DFT results

Na3GaTe4 (I-42m, #121) | MS1 | calculated bandgap: 0.00 eV
PdNi3B2 (Fmm2, #42) | MACE-MPA-0 (machine-learned potential) | formation energy from the elements: -0.18 eV atom⁻¹